Simulation summary

## Ag3GaIn3Sb (space group Pm), at the lattice parameters of Ag3In3SnSb
LAK results
density of states within about 0.2 eV of the Fermi level: 0.301 states/eV per atom

## Au2PdSn (space group Fm-3m)
rSCAN results
density of states within about 0.2 eV of the Fermi level: 0.427 states/eV per atom
mean Fermi velocity: 8.094 10⁵ m/s

## B1 CrN
r2SCAN meta-GGA results
remark: not the ground state; doubtful
density of states within about 0.2 eV of the Fermi level: 0.297 states/eV per atom

## Li2MoO6Ti (space group P4/mmm)
DFT (PBE) results
remark: doubtful
density of states within about 0.2 eV of the Fermi level: 0.064 states/eV per atom

## BiO6RuSc2 (space group R3)
DFT (PBE) results
density of states within about 0.2 eV of the Fermi level: 0.460 states/eV per atom
spin polarisation near the Fermi level: -98.50 %
largest spin moment on one atom: 0.830 μB

## NSc3Y (space group Pm-3m)
DFT-LDA results
density of states within about 0.2 eV of the Fermi level: 1.525 states/eV per atom

## Ba2HfO6Re (space group P4/mmm), shear strain of +2.25% between the [110] and [001] directions
DFT (PBEsol) results
density of states within about 0.2 eV of the Fermi level: 0.264 states/eV per atom

## ordered NbAs0.5P0.5 (space group Imm2), shear strain of +3% between the [010] and [100] directions
DFT (PBE) results
remark: doubtful
density of states within about 0.2 eV of the Fermi level: 0.173 states/eV per atom
mean Fermi velocity: 3.080 10⁵ m/s

## Cu2HgO4Sn (space group I-42m)
DFT (PBE) results
density of states within about 0.2 eV of the Fermi level: 0.607 states/eV per atom
spin polarisation near the Fermi level: -19.71 %
largest spin moment on one atom: 0.058 μB

## C2NbSb (space group P6_3mc), at the lattice parameters of SbVC2
r2SCAN meta-GGA results
density of states within about 0.2 eV of the Fermi level: 0.420 states/eV per atom

## FeSe (space group P4/nmm)
SCAN results
remark: doubtful
density of states within about 0.2 eV of the Fermi level: 0.721 states/eV per atom
mean Fermi velocity: 2.536 10⁵ m/s

## Te8VWZr2, nanosheet
r2SCAN meta-GGA results
remark: not the ground state
density of states within about 0.2 eV of the Fermi level: 0.416 states/eV per atom
spin polarisation near the Fermi level: 26.16 %